DFT results

1. NH2-terminated α-cristobalite SiO2(101) (4.9 groups per nm²), reaction N-H* + ZrCl4 → N-ZrCl3* + HCl (first ligand exchange), in-plane supercell area of 1.63 nm²: r2SCAN+rVV10 (remark: the surface is metastable, as it has a lower form) length of the new Zr-N bond in the product 2.08 Å